Simulation summary

| crystal | theory | remark | result |
|---|---|---|---|
| a single Co adatom on one layer of pseudomorphic Cu on Ru(0001) | GGA-PBEsol | not checked against measurements; the added element's arrangement is assumed | adatom migration barrier for hopping in the most favourable direction 0.066 eV; exchange diffusion barrier with a surface atom 0.087 eV |
| single Cu adatom on clean Si(100)-p(2×2) with buckled dimers | rev-vdW-DF2 | the same calculation in r2SCAN+rVV10 missed its lab check on barriers; the adatom is metastable, as it's lower once it enters or rearranges the surface; it may sink or react before it hops | adatom migration barrier for hopping in the most favourable direction 0.414 eV; E_d (hopping, second easiest direction) 0.769 eV |
| adsorbed Zn monomer on graphene | rev-vdW-DF2 | the same calculation in r2SCAN+rVV10 missed its lab check on barriers | adatom migration barrier for hopping in the most favourable direction 0.005 eV |
| lone Co ad-atom on Cu(100) | GGA-PBEsol | the same calculation in r2SCAN+rVV10 missed its lab check on barriers | adatom migration barrier for hopping in the most favourable direction 0.758 eV; exchange diffusion barrier with a surface atom 0.824 eV |